DFT results

r2SCAN+rVV10 gives the calcium palladium antimonide Ca₃Pd₂Sb₄ (C2/m) a partial DOS of Ca 3d states at E_F per eV and Ca atom of 0.26, a partial DOS of Pd 4d states at E_F per eV and Pd atom of 0.31, a partial DOS of Sb 5s states at E_F per eV and Sb atom of 0.042 and a partial DOS of Sb 5p states at E_F per eV and Sb atom of 0.47.